Computed values

According to LC-ωPBE-D3(BJ)/SMD//B3LYP-D4, HCl attack on an AlCl2(H2O)-AsH2 cluster representing AlAs with Al–As bond rupture in aqueous medium (reactants plus 3 explicit H2O, preformed etchant complex conc. 1 M, incoming group attaches to the metal first) (remark: this method missed its lab check; the vibrations don't confirm a saddle; includes the metal's uptake of water; the metal may hold too few waters) has a free energy at 25 °C of the third activated complex (cleavage of the Al-As bond) with the separated reactants taken as zero of -55.2 kJ/mol. According to ωB97M-V/SMD//B3LYP-D4, HF attack on a Ga(OH)2(H2O)-PH2 cluster representing GaP with Ga–P bond rupture in aqueous medium (no extra explicit H2O, [etchant] = 1 M, pathway where the new group coordinates to the metal first) (remark: this method missed its lab check; in ωB97M-V/SMD it lies below a neighboring minimum, so is no barrier from that side; includes the metal's uptake of water; the metal may hold too few waters) has a free energy at 25 °C of the third activated complex (cleavage of the Ga-P bond) with the separated reactants taken as zero of -32.6 kJ/mol. At the ωB97M-V/C-PCM//B3LYP-D4 level, the aqueous cleavage of the Si-O bond of Si(OH)3-OAs(OH)2 (a cluster model of arsenic-doped oxide) by HF2⁻ with NH4⁺ (associative reaction path, 1 M etchant as a preformed complex, 3 added explicit waters) (remark: this method missed its lab check; in ωB97M-V/SMD it lies below a neighboring minimum, so is no barrier from that side) shows a free energy at 25 °C of the third activated complex (cleavage of the Si-O bond) with the separated reactants taken as zero of 35.5 kJ/mol. According to PBE0-D3(BJ)/SMD//B3LYP-D4, the aqueous cleavage of the Si-O bond of Si(OH)2-O in the ring Si(OH)2O(SiH2O)4 (a cluster model of SiO2) by H3PO4 with H3O⁺ (3 further explicit waters, etchant at 1 mol/L, its parts already together, associative path) (remark: this method missed its lab check; in ωB97M-V/SMD it lies below a neighboring minimum, so is no barrier from that side; the vibrations don't confirm a saddle) has a free energy at 25 °C of the third activated complex (cleavage of the Si-O bond) with the separated reactants taken as zero of 61.8 kJ/mol. At the ωB97M-V/SMD//B3LYP-D4 level, the reaction of the F⁻ anion with SiH2(GeH3)–GeH3 (model compound for SiGe) that cleaves the Si–Ge linkage in water (explicit solvation by 2 further H2O, 1 mol dm⁻³ etchant, by an associative mechanism) (remark: this method missed its lab check; no saddle was found, so a constrained structure stands in for it; a structure keeps a stray imaginary mode) shows a Gibbs energy ΔG of transition state 3 (silicon–oxygen bond formation) at 25 °C with respect to the reactants at infinite separation of 52.7 kJ/mol. According to ωB97M-V/C-PCM//B3LYP-D4, H3PO4 attack on a GaCl2(H2O)-PH2 cluster representing GaP with Ga–P bond rupture in aqueous medium (3 additional explicit waters, etchant concentration 1 mol/L, via initial coordination of the entering group to the metal) (remark: this method missed its lab check; in ωB97M-V/SMD it lies below a neighboring minimum, so is no barrier from that side; includes the metal's uptake of water; the metal may hold too few waters) has a free energy at 25 °C of the third activated complex (cleavage of the Ga-P bond) with the separated reactants taken as zero of -11.0 kJ/mol. According to DLPNO-CCSD(T)/CBS//B3LYP-D4 plus ωB97M-V/SMD solvation, HBr attack on an In(OH)2(H2O)-PH2 cluster representing InP with In–P bond rupture in aqueous medium (reactants plus 3 explicit H2O, preformed etchant complex conc. 1 M, incoming group attaches to the metal first) (remark: this method missed its lab check; in ωB97M-V/SMD it lies below a neighboring minimum, so is no barrier from that side; includes the metal's uptake of water; the metal may hold too few waters) has a free energy at 25 °C of the third activated complex (cleavage of the In-P bond) with the separated reactants taken as zero of -36.0 kJ/mol. At the PBE0-D3(BJ)/SMD//B3LYP-D4 level, the reaction of the HF2⁻ anion with GaF2(H2O)–NHGa(OH)2(H2O) (model compound for GaN) that cleaves the Ga–N linkage in water (3 additional explicit waters, etchant concentration 1 mol/L, via initial coordination of the entering group to the metal) (remark: this method missed its lab check; no saddle was found, so a constrained structure stands in for it; includes the metal's uptake of water; the metal may hold too few waters; forms with a further bridge, which can be much lower, were left out) shows a free energy at 25 °C of the third activated complex (cleavage of the Ga-N bond) with the separated reactants taken as zero of 30.6 kJ/mol.